First-principles data

F5 O2 V3 [Immm] / r²SCAN+U / effective hole mass parallel to b 2.7 m_0 / effective hole mass parallel to a 20 m_0
Se1 Zn1 [R3m] / r2SCAN meta-GGA / effective hole mass parallel to the ab plane 0.87 m_0 / mh* along c 1.2 m_0; vs measured: Se1 Zn1 (F-43m): hole mass 0.6 m_e (density-of-states); Se1 Zn1 (phase not stated): hole mass 0.6 m_e (300 K, zincblende and wurtzite not distinguished)
Ba2 Ca1 Se3 [Fddd] / r²SCAN+rVV10 / effective hole mass parallel to b 0.74 m_0 / mh* along c 0.86 m_0 / effective hole mass parallel to a 0.88 m_0
Ba2 Np1 S6 Sc1 [P2_1/c] / r²SCAN+rVV10 / hole effective mass perpendicular to the bc plane 5.3 m_0 / mh* along c 6.9 m_0
K3 Pa1 S8 Tb3 [R-3m] / r²SCAN+rVV10 / effective hole mass parallel to the ab plane 44 m_0
Cs2 Sc2 Se6 Zr1 [C2/m] / r²SCAN+rVV10 / effective hole mass parallel to a 0.37 m_0 / effective hole mass parallel to b 0.39 m_0 / hole effective mass mh* normal to the (001) plane 26 m_0
B2 Ba1 Mg2 O6 [P-1] / r2SCAN meta-GGA / hole effective mass along a direction 14° from [101] 3.0 m_0 / hole effective mass along a direction 24° from [11−1] 14 m_0 / mh* (15° from b*) 19 m_0
Ce1 Cl5 Rb1 [C2/c] / r²SCAN+rVV10 / hole effective mass along a direction 11° from [10−1] 5.2 m_0 / hole effective mass along a direction 14° from [101] 7.8 m_0 / effective hole mass parallel to b 16 m_0
TlCdCrF6 [Imma] / r²SCAN+U / mh* along c 5.7 m_0 / effective hole mass parallel to b 6.4 m_0 / effective hole mass parallel to a 11 m_0
Ra3TeSe2 [P-3m1] / r²SCAN+rVV10 / effective hole mass parallel to the ab plane 1.1 m_0 / mh* along c 2.3 m_0
F6 Sn1 Ti1 [C2/c] / r2SCAN meta-GGA / valence-band hole effective mass at an angle of 2° to the reciprocal axis c* 1.5 m_0 / hole effective mass at 2 degrees from the crystallographic a direction 1.6 m_0 / effective hole mass parallel to b 2.1 m_0
Cl7 In2 Mg2 Tl1 [C2/m] / r²SCAN+rVV10 / effective hole mass parallel to b 0.96 m_0 / effective hole mass parallel to a 1.2 m_0
akatoreite (Mn9Al2Si8O24(OH)8) / r²SCAN+U / hole effective mass mh* at 3° from [010] 17 m_0
Ac1 C2 K1 N4 [I422] / r2SCAN meta-GGA / effective hole mass parallel to the ab plane 1.3 m_0 / mh* along c 2.9 m_0
Al2 Na2 S6 Si1 [Cc] / r2SCAN meta-GGA / valence-band hole effective mass at an angle of 9° to c 1.9 m_0 / effective hole mass parallel to b 9.7 m_0 / hole effective mass at 9° from the a* axis 12 m_0
C17H14O4 [P-1] / r²SCAN+rVV10 / mh* (9° from b*) 14 m_0
H3 La1 S3 [P6_3/m] / r2SCAN meta-GGA / effective hole mass parallel to the ab plane 1.1 m_0 / mh* along c 0.46 m_0
Cu1 Na3 O2 [Ibam] / r2SCAN meta-GGA / mh* along c 0.66 m_0 / effective hole mass parallel to a 3.0 m_0 / effective hole mass parallel to b 6.9 m_0
Mg1 O3 Zr1 [R-3] / r2SCAN meta-GGA / effective hole mass parallel to the ab plane 4.0 m_0 / mh* along c 3.4 m_0
Li1 O4 P1 Sr1 [P6_1] / r2SCAN meta-GGA / mh* along c 14 m_0
H13 Mg4 Na1 Os2 [P6_3/mmc] / r2SCAN meta-GGA / effective hole mass parallel to the ab plane 7.7 m_0
O12 Rb2 Si1 Te3 [R-3m] / r2SCAN meta-GGA / effective hole mass parallel to the ab plane 6.8 m_0 / mh* along c 2.8 m_0
LiIn2GaI4 [P2/m] / r²SCAN+rVV10 / effective hole mass parallel to b 0.20 m_0 / mh* along [10−1] 0.26 m_0 / mh* along [101] 0.30 m_0
K3Mg2PaS6 [C2/m] / r2SCAN meta-GGA / effective hole mass parallel to a 1.1 m_0 / effective hole mass parallel to b 1.2 m_0 / hole effective mass mh* normal to the (001) plane 15 m_0